Simulation summary

r²SCAN+rVV10 gives monoclinic Y6GeSb3Se2 in No. 12 a computed E_g (with SOC) of 0.00 eV. DFT (r2SCAN) gives hexagonal SnAlTi4C2 in No. 187 a computed E_g (with SOC) of 0.00 eV.